Computed values

| Compound | Symmetry | Case | Functional | Remark | Result |
|---|---|---|---|---|---|
| IM3 of F⁻-mediated Si-Ge bond scission in the SiH₂(GeH₃)-GeH₃ cluster (SiGe model) in aqueous solution | - | 2 further explicit waters, etchant at 1 mol/L, associative path; at this point: with the bond broken and a new group on the center | B3LYP-D4/C-PCM | - | Si-Ge distance (bond to the leaving group) 4.263 Å |
| HfZrO4 | Pc | C on O's site next to Ga on Hf's site, polar orthorhombic phase, Hf and Zr in alternate (001) planes, charge +3, at a 3-fold site of O, C1 symmetry, atom: the defect's C, with 3 O, 1 Ga, 1 Hf and 1 Zr as neighbours | r²SCAN | the structure may be metastable in r2SCAN | single-atom (Einstein) wavenumber (stiffest axis, with all other atoms held) 1037 cm-1; single-atom (Einstein) wavenumber (middle axis, with all other atoms held) 811 cm-1; single-atom (Einstein) wavenumber (softest axis, with all other atoms held) 759 cm-1 |
| monoclinic hafnium dioxide | - | Ba–F complex (Ba_Hf–F_O), 3-coordinate O site, mean O–Hf bond length 2.08 Å, spin-only moments 1 μB (charge +2) and 0 μB (charge +1) | HSE06 | - | mass-weighted displacement ΔQ between the charge states (+2/+1) 3.62 amu^½ Å; largest displacement of an atom between the charge states (+2/+1) 0.21 Å |
| isolated Ta atom adsorbed on diamond(111) capped by a full monolayer of H, one per top C atom | - | - | rev-vdW-DF2 | the same calculation in r2SCAN+rVV10 missed its lab check on metal adatoms | adsorption energy from the free atom (negative if bound) -0.269 eV |
| OH⁻-mediated Si–Ge bond scission in the SiGe model cluster SiH₂(GeH₃)-GeH₃ in water | - | 4 additional explicit water molecules, 1 M etchant, direct pathway without an adduct, not the lowest path found | LC-ωPBE-D3(BJ)/SMD//B3LYP-D4 | this method missed its lab check; ωB97M-V's barriers for Ge and SiGe are far above those from measured etch rates | Gibbs energy barrier at 25 °C (largest rise from the reactants or any minimum reached first) 60.7 kJ/mol |
| (Mg, Si)-codoped w-AlN with Mg on 16.7% and Si on 16.7% of cation sites | - | film orientation (0001), biaxial strain 0%, one Al₃₂Mg₈Si₈N₄₈ SQS, switching path: uniform, via layered hexagonal | r²SCAN+rVV10 | this method missed its lab check; real films switch at far lower fields | intrinsic coercive field from the path's steepest slope (forward) 39.1 MV/cm; intrinsic coercive field from the path's steepest slope (backward) 39.3 MV/cm |
| the reactant complex of the gas-phase protolysis RuO(NH2)F3 + NH3 → RuO(NH2)2F2 + HF | - | singlet | ωB97X-D3(BJ) | - | H-F distance (bond that the reaction forms) 2.47 Å; H-F Mayer bond order (bond that the reaction forms) 0.00 |
| non-crystalline Ga-Zn oxide of metal composition Ga:Zn = 2:1 | - | Ga atom (bonded to 5 O; 3.35 Å from the defect) at interstitial H (charge -1; as a hydroxyl; nearest metals Ga at 2.4 Å, Zn at 2.4 Å, Zn at 2.5 Å, Ga at 3.0 Å and Ga at 3.4 Å) | HSE06 on r²SCAN geometries | such values missed their lab check; a learned potential made the glass; metals trap two of the electrons; includes a lasting rearrangement of the glass; the sign means little, as η is near 1 | quadrupole coupling C_Q of ⁷¹Ga 20.9 MHz |
| wurtzite AlN | P63mc | Al on N's site, net spin 0 μB at charge +4 and 1 μB at charge +3 | HISS | the same atoms are lower as another defect; one charge is never the lowest (negative U); an unsure charge correction; one vibration describes it poorly; such values missed their lab check | Huang Rhys factor (charge +4, from the geometry of charge +3) 44; effective phonon energy (charge +4, along the +4/+3 configuration coordinate) 33 meV; Huang Rhys factor (charge +3, from the geometry of charge +4) 45; effective phonon energy (charge +3, along the +4/+3 configuration coordinate) 24 meV; emission width at 0 K (electron capture at charge +4) 0.43 eV; emission width at 0 K (hole capture at charge +3) 0.45 eV |
| unfunctionalized MgO(100) | - | ordered monolayer of the sulfonic acid C8H18O3S (R-SO3H → RSO3* + H*, R = octyl, H* on a surface anion), packing density 3.79 molecules/nm², 1 per supercell | rev-vdW-DF2 | not checked against measurements | reaction energy per molecule (from the uncoated surface and the gas, negative if favourable) -2.29 eV; reaction energy per area (from the uncoated surface and the gas, negative if favourable) -8.7 eV/nm² |
| gas-phase dissociative ionization e⁻ + Ti(C5Me5)H3 → TiH3⁺ (rearranged) + C5Me5 + 2 e⁻ | - | - | PBE0-D3(BJ)//ωB97X-D3(BJ) | not checked against measurements | thermochemical threshold energy at 0 K 10.87 eV |
| reaction Ti(N(CH3)2)4* + H* → Ti(N(CH3)2)3* + HN(CH3)2* on Si-terminated C54-TiSi2(111) precovered with 13.2 H per nm² | - | cell cross-section 1.82 nm^2 | harmonic transition-state theory on optB88-vdW//rev-vdW-DF2 | the same calculation in rev-vdW-DF2 missed its lab check on clean surfaces' barriers; the surface itself rearranges; the layer rearranges into a lower form than its reference; the layer has a lower arrangement that the search missed; the search may have missed a lower arrangement of the layer; may include a further rebuilding of the surface; may be too fast, as any rise to the separated fragments isn't counted | log10 of the forward rate constant in s⁻¹ (200 °C, per site at unit coverages) -8.3; log10 of the forward rate constant in s⁻¹ (300 °C, per site at unit coverages) -4.6; log10 of the forward rate constant in s⁻¹ (400 °C, per site at unit coverages) -2.0 |
| rutile stannic oxide | - | Tc at the Sn position, charge 0, spin 3/2, about D2h symmetry, nucleus: O with 3 Sn at 2.06 to 2.07 Å, 3.81 Å from the atom with the most spin, mean of 4 alike | PBEsol on HSE06 geometries | - | isotropic ¹⁷O hyperfine coupling a -2.94 MHz; axial ¹⁷O hyperfine coupling b (A∥ = a + 2b) -0.35 MHz; quadrupole coupling eQVzz/h of ¹⁷O 6.52 MHz; net spin on the atom (in its Voronoi cell) 0.009 electrons |
| 4H-SiC | P63mc | N on C's site next to a vacancy of Si, on the hexagonal site of C and the quasi-cubic site of Si, net spin 2 μB at charge -1 and 1 μB at charge -2 | DD-r²SCAN | such values missed their lab check | vertical emission energy if radiative (electron capture at charge -1) 0.69 eV; vertical photoionization energy (electron release from charge -2) 1.38 eV; vertical emission energy if radiative (hole capture at charge -2) 2.12 eV; vertical photoionization energy (hole release from charge -1) 2.82 eV |
| gaseous NF | - | name: nitrogen monofluoride | binary-encounter-Bethe (BEB) theory on G0W0 levels//ωB97X-D3(BJ) | not checked against measurements | electron-impact ionization rate coefficient (Maxwellian electrons, kT = 2 eV) 1.4e-17 m³/s; electron-impact ionization rate coefficient (Maxwellian electrons, kT = 3 eV) 1.7e-16 m³/s; electron-impact ionization rate coefficient (Maxwellian electrons, kT = 5 eV) 1.7e-15 m³/s; electron-impact ionization rate coefficient (Maxwellian electrons, kT = 10 eV) 1.2e-14 m³/s |
| aqueous cleavage of the Si-O bond of the silicon oxynitride cluster model Si(NH₂)(OH)₂-OSiH₃ by HF with HCl | - | reactants plus 3 explicit H2O, preformed etchant complex conc. 1 M, associative mechanism | PBE0-D3(BJ)/SMD//B3LYP-D4 | this method missed its lab check | Gibbs energy of the reactant complex relative to the separated reactants (25 °C) -31.2 kJ/mol; Gibbs energy of the first transition state relative to the separated reactants (Si-F forms, 25 °C) -9.7 kJ/mol; Gibbs energy of the first intermediate relative to the separated reactants (adduct, 25 °C) -48.6 kJ/mol; Gibbs energy of the second transition state relative to the separated reactants (H transfer, 25 °C) -22.3 kJ/mol; Gibbs energy of the second intermediate relative to the separated reactants (adduct, 25 °C) -21.5 kJ/mol; Gibbs energy of the third transition state relative to the separated reactants (Si-O breaks, 25 °C) -4.8 kJ/mol |